First-principles data

## NiPt2AgAl4 (Pmmm)
GGA-PBEsol results
crystallographic density D_x: 9.826 g cm⁻³
nearest-neighbor distance averaged over all atoms: 2.597 Å
lattice constant a: 3.034 Å
unit cell dimension b: 5.936 Å
c: 6.236 Å
mean Ni-site bond distance (CN = 8): 2.560 Å

## ordered NaSr0.5Ca0.5MgSiN3 (C2)
GGA-PBEsol results
remark: doubtful
harmonic average of the effective mass of holes over crystal directions: 1.533 mₑ

## Cu2SnSe2Te (Cmc2_1), at 0.5 GPa
DFT-LDA results
calculated bandgap energy: 0.00 eV

## FeCoSn4 (I422)
GGA-PBEsol results
density of states within about 0.2 eV of the Fermi energy: 0.743 states/eV per atom
spin polarisation near the Fermi level: -35.48 %
largest single-site spin moment (m_max): 1.194 Bohr magnetons